DFT results

1. Rb4Ag2PAs (Amm2): MACE-MPA-0 (machine-learned potential) Voigt–Reuss–Hill shear modulus 8.96 GPa, E_VRH 23.32 GPa, max. Γ phonon freq. (computed cell) 276.0 cm⁻¹, νH 0.301, longitudinal sound speed in the polycrystalline material 2.747 km/s, transverse acoustic velocity vT in polycrystalline form 1.465 km/s